With r2SCAN+rVV10, we obtain for a Si atom (in SiH3; bonded to 3 H, and to N of the surface) of the adsorbed product of the step N-H* + SiH3(NiPr2) → N-SiH3* + HNiPr2 on fully NH-covered TiN(111), with NH on the N sites that continue the bulk lattice (adsorbate coverage of 1.08 per nm²) (remark: an idealized termination; the product may have lower forms) a bond length Si-H of 1.50 Å, a bond length Si-N (to the surface) of 1.70 Å and a height above the adsorbate-free surface's top heavy atom of 1.7 Å.
Calculations on Be on B's site next to Be on B's site in BN [F-43m] (charge -1, spin 1/2, about C2v symmetry) with r2SCAN on HSE06 geometries yield a net spin on all the B atoms of -0.02 electrons, a net spin on all the Be atoms of 0.04 electrons and a net spin on all the N atoms of 0.98 electrons.
Calculations on Si–N bond cleavage in SiF3-N(CH3)SiH3 (a cluster model of SiCN) by F⁻ in aqueous solution (microsolvated by 3 extra waters, 1 mol/L etchant, associative route) with PBE0-D3(BJ)/SMD//B3LYP-D4 (remark: this method missed its lab check; no saddle was found, so a constrained structure stands in for it; in ωB97M-V/SMD it lies below a neighboring minimum, so is no barrier from that side) yield a Gibbs energy of the first transition state relative to the separated reactants (Si-F forms, 25 °C) of 35.3 kJ/mol.
Calculations on CHC/θ-CuAl2(101) (Al/Cu-terminated) (simulation cell of 1.41 nm² in the surface plane) with r2SCAN+rVV10//rev-vdW-DF2 (remark: not checked against measurements; the surface itself rearranges) yield a mean formation energy per adsorbate (5.7 per nm², against CH4(g) and H2(g)) of 3.56 eV, a mean formation energy per adsorbate (8.5 per nm², against CH4(g) and H2(g)) of 3.83 eV and a mean formation energy per adsorbate (12.8 per nm², against CH4(g) and H2(g)) of 4.14 eV.
With rev-vdW-DF2//r2SCAN+rVV10, we obtain for initially bare 4H-SiC(11-20), after adsorbing 18.6 Cl per nm² (1.07 nm² cell) (remark: a rebuilt layer, which a real surface needn't reach; r2SCAN+rVV10 missed its lab check on level shifts) a shift of the vacuum level from the unmodified surface (against the potential deep in the slab) of -0.12 eV.
Calculations on a Si vacancy with N in place of C beside it near the interface of nitrided SiO2 on the polar faces of 4H-SiC (3.2 Å deep on the 4H-SiC side of interface 1, nitrided SiO2/Si-face 4H-SiC(0001)) with r²SCAN (remark: one site in one model; the defect moves or rebonds away from this site; includes a wider rearrangement of the stack; its rebonding leaves an atom further out short of a bond; the same calculation in HSE06 missed its lab check) yield a transition level above valence band of 4H-SiC (+3/+2) of 0.04 eV and a transition level above valence band of 4H-SiC (+2/+1) of 0.19 eV.
Calculations on the reaction Rh(hfac)(CO)2(g) + 9/2 H2(g) + 3/2 O2(g) → Rh(s) + CF3CHO(g) + CO2(g) + 3 CO(g) + CH4(g) + H2O(g) + 3 HF(g) (hfac: hexafluoroacetylacetonate) with RPBE//rev-vdW-DF2 (remark: this method missed its lab check, putting depositions too far uphill) yield an electronic reaction energy of -7.13 eV, a reaction free energy with each gas at 1 bar (200 °C) of -9.39 eV, a reaction free energy with each gas at 1 bar (300 °C) of -9.95 eV and a reaction free energy with each gas at 1 bar (400 °C) of -10.50 eV.
With DD-r2SCAN, we obtain for the complex formed by a Ga monovacancy and F substituting for O (VGa–FO) in beta-gallia [C2/m, #12] (Ga site: 4-fold O coordination, mean distance 1.84 Å, O site: 3-fold Ga coordination, mean distance 1.91 Å, net moment 2 μB (q = 0) and 1 μB (q = -1)) (remark: the host also self-traps holes; such values missed their lab check) a vertical emission energy if radiative (hole capture at charge -1) of 0.67 eV and a vertical photoionization energy (hole release from charge 0) of 3.55 eV.
Calculations on the complex formed by S substituting for N and C substituting for N (SN–CN) in aluminum nitride (global-minimum configuration found for each charge state) with DD-r2SCAN (remark: its two charges lie on unlike sites or axes; not checked against measurements) yield a transition level above valence band (+1/0) of 1.92 eV, a pressure coefficient of the transition level's height above the valence band (+1/0) of 3 meV/GPa and a pressure coefficient of the transition level's depth below the conduction band (+1/0) of 41 meV/GPa.
Calculations on the band of the rock of AsH2 bonded to Ge (mixed with the wag of AsH2 bonded to Ge; one mode per cell) at the reacting site after the step AsH3(g) → AsH2* + H* (at two bonded surface atoms (bare Ge and bare Ge)) on otherwise H-covered Si(110) (1.3 nm² cell) with GGA-PBEsol (remark: not checked against measurements; the product may have lower forms; rough, from few k-points) yield an infrared intensity (per cell, summed over both in-plane directions) of 59 km/mol.
With HSE, we obtain for near-interface V_O in a HfO2/SiO2/Si(001) heterostructure (amorphous SiO2 at its second interface with HfO2 (interface 3), 2.3 Å into the SiO2, Si coordination 2) (remark: one site in one model; this method missed its lab check) an isotropic Si-29 hyperfine coupling of the atom with the most spin (charge state +1) of -1101.8 MHz.
Calculations on an interstitial Cl atom (Cl_{i}) in cobalt monosilicide [P213, #198] (lowest-energy site, Cl coordinated by 2 Co and 2 Si, host Si atoms relaxed off their lattice sites, Cl supplied by HCl releasing H2) with r²SCAN (remark: not checked against measurements; the small cell strains the interstitial, raising its energy) yield a solution energy (without zero-point energy) of 9.86 eV and a solution energy (with zero-point energy) of 9.89 eV.
With HSE06 on r2SCAN+rVV10 geometries, we obtain for polar orthorhombic (Pca21) Hf0.5Zr0.5O2 with uncompensated vacancies on 1.56% of the O sites ((111) film at 0% biaxial strain, one quasi-random Hf16Zr16O63 cell, lowest unconstrained path found for polarization reversal in 32 formula units) a theoretical band gap (at the transition state) of 2.30 eV.
With r²SCAN, we obtain for the 12 O atoms (those within 4 Å of the defect) at interstitial H (charge -1; as H on metal; nearest metals Ga at 1.6 Å, Ga at 1.9 Å, Zn at 3.1 Å, In at 3.1 Å and Ga at 3.4 Å) in amorphous In-Ga-Zn oxide (In:Ga:Zn = 2:1:2) (remark: not checked against measurements; a learned potential made the glass; usually not the lowest form at this charge; includes a lasting rearrangement of the glass; without the cell's charged background, about 0.2 eV higher per unit of positive charge) a mean initial-state O 1s binding-energy shift (relative to the same atoms without the defect) of 0.04 eV.
Calculations on the aqueous oxidation of the Ga-P bond of Ga(OH)2(H2O)-PH2 (a cluster model of GaP) by Cl2 (3 further explicit waters, etchant at 1 mol/L, multistep oxidation) with LC-ωPBE-D3(BJ)/SMD//B3LYP-D4 (remark: this method missed its lab check; the change with temperature is unreliable; rough, as its top isn't a saddle; the metal has fewer neighbors than in many solids, so may react far more easily than its film; the metal may hold too few waters; ωB97M-V's barriers on metals are below measured ones) yield a log10 of the Eyring rate per bond in s⁻¹ (80 °C, 1 mol/L of etchant) of 11.9.
With ωB97X-D3(BJ), we obtain for the bimolecular gas-phase exchange RhF6 + SiH2I2 → RhF5I + SiH2FI (remark: spin-contaminated; a ground state's spin is unsure) a Rh-I distance (new bond in the first product) of 2.68 Å, a Rh-I Mayer bond order (new bond in the first product) of 0.68 and a Hirshfeld charge on the Rh in the first product of 0.81 e.